CuTiMoS4 (space group Imma) was studied in r2SCAN, where its ΔE_f equals -1.0 eV/atom.
Mg3MnO4 (space group R-3m) was studied in r2SCAN, where its cell volume per atom equals 10 Å3/atom.
IrVO4 (space group I41md) was studied in r2SCAN, where its D_calc equals 8.27 g/cc, its energy above the lowest-energy combination of other phases equals 32 meV/atom and its atomisation energy per atom equals 5.63 eV/atom.
YGe3N3 (space group P-31m) was studied in r2SCAN, where its magnetic moment equals 0.0 μ_B/atom.